- Zr2InC MAX phase, neutral interstitial nitrogen atom (N_i), 32 atoms/cell: GGA-PBEsol largest atomic shift in the host crystal 0.412 Å
- ordered Hf0.25Zr0.75O2 (space group Amm2, orthorhombic), neutral oxygen vacancy defect (Vac_O) (site 2 of 6), 24 atoms/cell: r²SCAN largest atomic shift in the host crystal 0.086 Å
- MoTaTe4 (space group P-6m2), neutral Mo-on-Ta antisite, 24-atom cell: rev-vdW-DF2 (remark: doubtful: the cells may differ in a second way, such as a distortion that only some of them made, so their differences needn't come from the stated change) largest atomic shift in the host crystal 0.111 Å
- Ba3AlAs3 (space group Cmce, orthorhombic), neutral interstitial copper atom (Cu_i), 28 atoms/cell: GGA-PBEsol largest atomic shift in the host crystal 0.666 Å
- calcite-type FeBO3 (space group R-3c, rhombohedral), neutral interstitial hydrogen atom (H_i), 40 atoms/cell: GGA-PBE largest atomic shift in the host crystal 0.186 Å
- CdZnIn4O8 (space group F-43m), neutral In interstitial, 28-atom cell: GGA-PBEsol largest atomic shift in the host crystal 1.709 Å
- ordered Ge0.5Si0.5O2 (space group P21, monoclinic), neutral interstitial lithium atom (Li_i), 24 atoms/cell: GGA-PBEsol largest atomic shift in the host crystal 0.316 Å
- ordered Si0.5Ge0.25Sn0.25 (space group R3m, rhombohedral), neutral tin self-interstitial (Sn_i), 52 atoms/cell: GGA-PBE largest atomic shift in the host crystal 1.566 Å
- β-Ge3N4 (space group P63/m, hexagonal), neutral germanium self-interstitial (Ge_i), 42 atoms/cell: GGA-PBEsol largest atomic shift in the host crystal 0.053 Å
- Zr4CN3 (space group Pmmm), neutral N interstitial, 32-atom cell: GGA-PBE largest atomic shift in the host crystal 0.209 Å
- rutile SnO2 (space group P42/mnm, tetragonal), neutral interstitial fluorine atom (F_i), 24 atoms/cell: GGA-PBEsol largest atomic shift in the host crystal 0.367 Å
- B3AlP4 (space group P-4m2, tetragonal), neutral phosphorus vacancy defect (Vac_P) (next to 2 B), 32 atoms/cell: GGA-PBEsol largest atomic shift in the host crystal 0.394 Å
- PbGeSi14 (space group P-42m), neutral Cu interstitial, 32-atom cell: GGA-PBEsol largest atomic shift in the host crystal 0.127 Å
- Ti4InAlC2 (space group P-6m2, hexagonal), neutral indium self-interstitial (In_i), 32 atoms/cell: GGA-PBE largest atomic shift in the host crystal 1.006 Å
- Li5TiP3 (space group P-1, triclinic), neutral lithium self-interstitial (Li_i), 36 atoms/cell: GGA-PBE largest atomic shift in the host crystal 0.150 Å
- Sr2Ta2O7 (space group Fd-3m, cubic), neutral strontium vacancy defect (Vac_Sr), 44 atoms/cell: GGA-PBE largest atomic shift in the host crystal 0.127 Å